Computed values

When the complex formed by Mg on the Al site and Mg on the Al site (MgAl–MgAl) in alpha-aluminum oxide (global-minimum configuration found for each charge state) is calculated with r2SCAN meta-GGA (remark: the supercell may bias an open shell's anisotropy; not checked against measurements), the lowest principal value of the elastic dipole (positive if it expands the crystal) (charge 0) is 9.9 eV, the middle principal value of the elastic dipole (positive if it expands the crystal) (charge 0) is 16.7 eV and the highest principal value of the elastic dipole (positive if it expands the crystal) (charge 0) is 18.7 eV.